According to r²SCAN+rVV10, a free-standing (100) film of 6 cation layers cut from polar orthorhombic (Pca21) ZrO2 (polar axis c, at -1.5% biaxial strain, bare) (remark: this method missed its lab check) has a change from the bulk in the spacing between cation layers 1 and 2 (counted from the surface, mean of both faces) of 1.6 %, a change from the bulk in the spacing between cation layers 2 and 3 (counted from the surface, mean of both faces) of 0.9 % and a change from the bulk in the spacing between cation layers 3 and 4 (counted from the surface, mean of both faces) of 0.6 %.

According to r²SCAN+rVV10, a freestanding (110)-oriented monoclinic Hf0.5Zr0.5O2 (P21/c) thin film with a thickness of 4 cation layers (plane-by-plane Hf/Zr ordering, uncovered surfaces) (remark: this method missed its lab check) has a change from the bulk in the spacing between cation layers 1 and 2 (counted from the surface, mean of both faces) of -21.6 % and a change from the bulk in the spacing between cation layers 2 and 3 (counted from the surface, mean of both faces) of 14.7 %.

According to r²SCAN+rVV10, a T-phase (P42/nmc) HfO2 (112) film with 8 layers of metal ions and vacuum on both sides (hkl in the 3.6 × 3.6 × 5.2 Å cell setting, 3 H2O/36 Å² adsorbed on each face) (remark: not checked against measurements; it may have no barrier to the lower form; only metastable) has a change from the bulk in the spacing between cation layers 1 and 2 (counted from the surface, mean of both faces) of -7.8 %, a change from the bulk in the spacing between cation layers 2 and 3 (counted from the surface, mean of both faces) of 7.9 %, a change from the bulk in the spacing between cation layers 3 and 4 (counted from the surface, mean of both faces) of -1.7 % and a change from the bulk in the spacing between cation layers 4 and 5 (counted from the surface, mean of both faces) of 3.2 %.